Ti-Ru compound Ti5Ru3 (space group P4/mmm) by HSE => E_f -0.75 eV atom⁻¹
Y2TaNbPb2 (space group P-4m2) by PET-MAD-S 1.6 (machine-learned potential) => E_f -0.30 eV atom⁻¹
CuPt-ordered In0.5Ga0.5Sb by GGA-PBEsol => E_f -0.08 eV atom⁻¹
C2H6Cd (space group P21/c) by r2SCAN+D3(BJ) => E_f -0.05 eV atom⁻¹
BaRu2AsP (space group I4mm) by RPA@r2SCAN => E_f -0.84 eV atom⁻¹
In2Ga5P6Sb (space group R3m) by r²SCAN => E_f -0.38 eV atom⁻¹
Sn2PtSe5S (space group Cm) by MS-PBEl (remark: doubtful: it includes the strain energy of another functional's geometry) => E_f -0.33 eV atom⁻¹
Al3AsS3 (space group Cm) by MS2 (remark: doubtful: it includes the strain energy of another functional's geometry) => E_f -1.02 eV atom⁻¹
TiVNb16 (space group C2/m) by MACE-MPA-0 (machine-learned potential) => E_f 0.01 eV atom⁻¹
pyrite-type SiO2 by GGA-PBEsol => E_f -2.47 eV atom⁻¹; vs experiment: SiO2 (α-quartz, P3121): formation enthalpy -910.4 kJ/mol (single crystal, 298 K)
Sc6S (space group P-31m) by GGA-PBEsol => E_f -0.50 eV atom⁻¹
ordered VW0.5Mo0.5S4 (space group Imm2) by r2SCAN+D3(BJ) => E_f -1.06 eV atom⁻¹
BaMgAg (space group P4/nmm) by r²SCAN => E_f -0.19 eV atom⁻¹
Ir-Ni compound Ir7Ni (space group Fm-3m) by PET-OMat-S (machine-learned potential) => E_f 0.04 eV atom⁻¹
AgCd2AlSe4 (silver cadmium aluminum selenide) (space group Cm) by LAK (remark: doubtful: it includes the strain energy of another functional's geometry) => E_f -0.72 eV atom⁻¹
La4Zr3ScBi2Sb2 (space group C2) by GGA-PBEsol => E_f -0.74 eV atom⁻¹
Pd-Au-Al compound PdAu2Al4 (space group R-3m) by GGA-PBEsol => E_f -0.45 eV atom⁻¹
ZrRu6Si5 (zirconium ruthenium silicide) (space group Cmmm) by mBEEF (remark: doubtful: it includes the strain energy of another functional's geometry) => E_f -0.70 eV atom⁻¹
Hf4TiBN4 (space group I4/m) by vdW-DF2 => E_f -1.66 eV atom⁻¹
Gd4BiSbN4 (space group P4/mmm) by r²SCAN => E_f -0.94 eV atom⁻¹
Ti-Nb-Ga compound TiNb3Ga4 (space group Pmm2) by PET-OMat-S (machine-learned potential) => E_f -0.35 eV atom⁻¹
Mg-Nb-Fe-Al compound MgNbFeAl (space group F-43m) by PET-OMat-S (machine-learned potential) => E_f -0.08 eV atom⁻¹
SrCaSb4O8 (space group Cm) by r2SCAN+D3(BJ) => E_f -2.10 eV atom⁻¹
Ca-Li-Zn-Al compound Ca2LiZn3Al4 (space group P-4m2) by MACE-MPA-0 (machine-learned potential) => E_f -0.22 eV atom⁻¹